First-principles data

compound & symmetry & case & theory & remark & result \\
\hline
(010) orthorhombic Ca$_{3}$V$_{2}$O$_{7}$ surface & Cmc2$_{1}$ & - & r2SCAN+U & with the H2O split & adsorption energy of H$_{2}$O at a cation site -1.59 eV; adsorption energy difference (H$_{2}$O minus NH$_{3}$) at a metal or metalloid cation site -0.85 eV \\
(023) orthorhombic Ti$_{3}$O$_{5}$ surface & Cmcm & - & r2SCAN+U & - & adsorption energy of H$_{2}$O at a cation site -0.95 eV; adsorption energy of NH$_{3}$ at a cation site -1.12 eV; adsorption energy difference (H$_{2}$O minus NH$_{3}$) at a metal or metalloid cation site 0.17 eV \\
ZrVO4 & P2/c & (010) surface & r2SCAN+U & - & adsorption energy of H$_{2}$O at a cation site -1.04 eV; adsorption energy of CO at a cation site -0.36 eV; adsorption energy difference (CO minus H$_{2}$O) at a metal or metalloid cation site 0.68 eV \\
(110) tetragonal BaTi$_{6}$O$_{12}$ surface & I4/m & - & r2SCAN+U & - & adsorption energy of H$_{2}$O at a cation site -1.00 eV; adsorption energy of NH$_{3}$ at a cation site -0.95 eV; adsorption energy difference (H$_{2}$O minus NH$_{3}$) at a metal or metalloid cation site -0.05 eV \\
(051) monoclinic CaV$_{4}$O$_{6}$ surface & P2$_{1}$/m & - & r2SCAN+U & with the H2O split & adsorption energy of H$_{2}$O at a cation site -2.88 eV \\
NdBiO4 & C2/c & (021) surface & r2SCAN & - & adsorption energy of H$_{2}$O at a cation site -0.75 eV; adsorption energy of NH$_{3}$ at a cation site -0.71 eV; adsorption energy difference (H$_{2}$O minus NH$_{3}$) at a metal or metalloid cation site -0.05 eV \\
Sc2Si2O7 & P-1 & (001) surface & r2SCAN & with the H2O split & adsorption energy of H$_{2}$O at a cation site -1.18 eV; adsorption energy difference (H$_{2}$O minus NH$_{3}$) at a metal or metalloid cation site 0.05 eV \\
ErVO3 & Pnma & (121) surface & r2SCAN+U & with the H2O split & adsorption energy of H$_{2}$O at a cation site -1.84 eV; adsorption energy difference (H$_{2}$O minus NH$_{3}$) at a metal or metalloid cation site -0.45 eV \\